| compound | case | functional | remark | electron affinity (from the bulk band edge, mean of both faces) [eV] |
|---|---|---|---|---|
| a free-standing (100) film of 6 cation layers cut from polar orthorhombic (Pca21) ZrO2 | polar axis c, at -3% biaxial strain, bare | one-shot HSE06 on r2SCAN+rVV10 orbitals and geometries | not checked against measurements; the k-mesh can miss a band edge | 3.19 |